Computed values

Formula, System, Theory, φ on the metal-atom side [eV]
individual Ag atom on a free-standing 1H-TaS2 membrane with a single-atom Ta vacancy, "adsorption configuration, supercell of 47 atoms excluding the adatom", rev-vdW-DF2, 5.90